Calculated properties

We ran r²SCAN+rVV10 on the reaction Ta(NMe2)5 → Ta(NMe2)4* + NMe2* (Ta(NMe2)5 = pentakis(dimethylamido)tantalum) at a full inhibitor layer of acetylacetone (enol) (bound by Hacac → C5H7O2* + ½ H2; 2.5 per nm²), less one molecule per cell, on bare Ru(0001) (1.57 nm² cell) (remark: not checked against measurements; a product has no bond to the surface, and might desorb) and found that its reaction energy with the products still adsorbed, referenced to the separated reactants is 0.15 eV.